Computed values

We ran r2SCAN on r2SCAN+rVV10 geometries on the adsorbed product of the step Ru(EtCp)2 → C14H17Ru* + H* (Ru(EtCp)2 dissociates at a C-H bond of an ethyl's CH3) on pristine Ir(111) (θ = 0.98 nm⁻²) (remark: the product may have lower forms) and found that its work function Φ of the adsorbate/substrate system is 3.88 eV.
We ran r2SCAN on r2SCAN+rVV10 geometries on reacted Sn(NMe2)4 (split into C6H18N3Sn (on Ru) and C2H7N (with H from the slab, with no bond to the surface)) on Ru(0001)-(1×1)-H with H in all fcc hollows (θ = 0.99 nm⁻²) (remark: other products may be lower) and found that its work function Φ of the adsorbate/substrate system is 4.09 eV.
When intact adsorbed ZrCl4 on clean C54 TiSi2(001) surface (θ = 0.64 nm⁻²) is calculated with r2SCAN on r2SCAN+rVV10 geometries (remark: the thin slab distorts; the surface is metastable, as it has a lower form; partly dissociated, with a bond stretched by over 18%), the work function Φ of the adsorbate/substrate system is 4.17 eV.
When intact adsorbed SiH2(NMe2)2 on bare NiAl(110) (coverage 1.08 per nm²) is calculated with r2SCAN on r2SCAN+rVV10 geometries, the work function Φ of the adsorbate/substrate system is 3.32 eV.
When adsorbed atomic N on pristine Al(111) (θ = 0.91 nm⁻²) is calculated with r2SCAN on r2SCAN+rVV10 geometries, the work function Φ of the adsorbate/substrate system is 4.19 eV.
When intact adsorbed HfI4 on pristine Mo(110) (θ = 0.89 nm⁻²) is calculated with r2SCAN on r2SCAN+rVV10 geometries (remark: partly dissociated, with a bond stretched by over 18%), the work function Φ of the adsorbate/substrate system is 3.79 eV.
We ran r2SCAN on r2SCAN+rVV10 geometries on reacted BCl3 (split into BCl2 (on Ni and Si) and Cl (on Si)) on bare NiSi(010), in the setting Pnma, whose b is the shortest axis (coverage 0.89 per nm²) (remark: the thin slab distorts; the surface is metastable, as it has a lower form; other products may be lower) and found that its work function Φ of the adsorbate/substrate system is 5.35 eV.
We ran r2SCAN on r2SCAN+rVV10 geometries on intact adsorbed PH3 on bare CoSi2(111), ending in a Si-Co-Si trilayer (coverage 0.91 per nm²) and found that its work function Φ of the adsorbate/substrate system is 4.73 eV.
When the adsorbed product of the step OH* → O* + H* (earlier: OH is adsorbed alone) on pristine Rh(111) (θ = 1.01 nm⁻²) is calculated with r2SCAN on r2SCAN+rVV10 geometries (remark: the product may have lower forms), the work function Φ of the adsorbate/substrate system is 5.31 eV.
When reacted ClF3 (split into Cl (on Ti) and 3 × F (on Ti)) on bare TiN(100) surface (θ = 0.86 nm⁻²) is calculated with r2SCAN on r2SCAN+rVV10 geometries (remark: other products may be lower), the work function Φ of the adsorbate/substrate system is 4.94 eV.
We ran r2SCAN on r2SCAN+rVV10 geometries on the adsorbed product of the step Ru(dmbd)(CO)3 → C9H9O3Ru* + H* (Ru(dmbd)(CO)3 dissociates at a C-H bond of one of the diene's methyls; dmbd = 2,3-dimethylbutadiene) on pristine Pt(111) (θ = 0.94 nm⁻²) (remark: the program warned about the relaxation's electronic state; the product may have lower forms) and found that its work function Φ of the adsorbate/substrate system is 4.70 eV.
When intact adsorbed H2S on bare RuAl(110) surface (θ = 1.00 nm⁻²) is calculated with r2SCAN on r2SCAN+rVV10 geometries (remark: at best metastable, as a reacted form is lower), the work function Φ of the adsorbate/substrate system is 4.15 eV.
When reacted Mo(CO)6 (split into C5MoO5 (on Co) and CO (on Co)) on pristine Co(0001) (θ = 1.19 nm⁻²) is calculated with r2SCAN on r2SCAN+rVV10 geometries (remark: other products may be lower), the work function Φ of the adsorbate/substrate system is 5.40 eV.
We ran r2SCAN on r2SCAN+rVV10 geometries on intact adsorbed MeOH on bare Ta(110) (coverage 0.81 per nm²) (remark: at best metastable, as a reacted form is lower) and found that its work function Φ of the adsorbate/substrate system is 4.13 eV.
When reacted BuSH (split into C4H9S (on W) and H (on W)) on pristine W(110) (θ = 0.88 nm⁻²) is calculated with r2SCAN on r2SCAN+rVV10 geometries (remark: other products may be lower), the work function Φ of the adsorbate/substrate system is 3.89 eV.